DFT results

| formula | space group | functional | density [g/cm^3] | average nearest-neighbour interatomic distance [Å] | a [Å] | c-axis lattice parameter [Å] | mean distance between the aluminum site and the 4 closest atoms [Å] |
|---|---|---|---|---|---|---|---|
| trigonal ordered AlSe₀.₅S₀.₅ | P3m1, #156 | HSE06+D3 | 2.896 | 2.372 | 3.641 | 16.48 | 2.423 |